tarbuttite (HZn$_2$PO$_5$), Cu$_{\mathrm{Zn}}$ (site 1 of 2), 1 out of 8 / PBEsol / calculated widest gap near the Fermi level: 1.962 eV / calculated gap between filled and empty levels: 0.725 eV
MgZn2Al2Si3N8 (Pm) / SevenNet-l3i5 (machine-learned potential) / volume: 10.7 Å³ per atom